Simulation summary

| formula | case | method | remark | result |
|---|---|---|---|---|
| pristine TiN(100) | reaction [C6H6N]* + Mo(CO)6 → [C6H6N]Mo(CO)5* + CO at a full inhibitor layer of aniline (bound by aniline → C6H6N* + ½ H2; 4.5 per nm²), less one molecule per cell,, slab cell with a surface area of 1.78 nm² | r2SCAN+rVV10 | - | d(Mo–N) of the reacting pair at the TS 2.84 angstrom; d(Mo–C) of the reacting pair at the TS 2.80 angstrom |
| clean (110) facet of W | reaction Mo(NtBu)2(NMe2)2 → Mo(NtBu)2(NMe2)* + NMe2* (Mo(NtBu)2(NMe2)2 = bis(tert-butylimido)bis(dimethylamido)molybdenum) at a full inhibitor layer of aniline (bound by aniline → C6H6N* + ½ H2; 2.7 per nm²), less one molecule per cell,, slab cell with a surface area of 1.48 nm² | r2SCAN+rVV10 | an unconfirmed saddle | d(Mo–N) of the reacting pair at the TS 2.86 angstrom; d(Mo–W) of the reacting pair at the TS 3.82 angstrom; d(N–W) of the reacting pair at the TS 2.19 angstrom |
| Si(100)-(2×1), with one NH2 and one H on each dimer, and every NH2 on the same side of the row | reaction N-H* + MoO2Cl2 → N-MoO2Cl* + HCl at a full inhibitor layer of butanethiol (bound by BuSH + NH2* → C4H9S* + NH3; 3.4 per nm²), less one molecule per cell,, 1.18 nm² cell | r2SCAN+rVV10 | an unconfirmed saddle | d(Mo–N) of the reacting pair at the TS 1.95 angstrom; d(N–H) of the reacting pair at the TS 2.88 angstrom; d(Mo–Cl) of the reacting pair at the TS 4.51 angstrom; d(H–Cl) of the reacting pair at the TS 1.29 angstrom |
| (0001) face of ruthenium with atomic oxygen adsorbed in one of every four hcp hollows (2×2 periodicity) | reaction [C6H6N]* + MoCl5 → Cl* + [C6H6N]MoCl4* at a full inhibitor layer of aniline (bound by aniline → C6H6N* + ½ H2; 4.0 per nm²), slab cell with a surface area of 1.76 nm² | r2SCAN+rVV10 | an unconfirmed saddle | d(Mo–N) of the reacting pair at the TS 2.56 angstrom; d(Mo–Cl) of the reacting pair at the TS 2.69 angstrom; d(Cl–Ru) of the reacting pair at the TS 3.28 angstrom; d(N–Ru) of the reacting pair at the TS 2.17 angstrom |
| aminated (001) surface of monoclinic HfO₂ with bridging NH₂ and OH densities of 3.8 and 3.8 nm⁻², respectively | reaction [C6H6N]* + MoO2Cl2 → Cl* + [C6H6N]MoO2Cl at a full inhibitor layer of aniline (bound by aniline + NH2* → C6H6N* + NH3; 3.8 per nm²), slab cell with a surface area of 1.06 nm² | r2SCAN+rVV10 | an unconfirmed saddle; the slab has a lower form | d(Mo–N) of the reacting pair at the TS 2.61 angstrom; d(Cl–Hf) of the reacting pair at the TS 4.51 angstrom; d(Mo–Cl) of the reacting pair at the TS 2.37 angstrom; d(N–Hf) of the reacting pair at the TS 2.33 angstrom |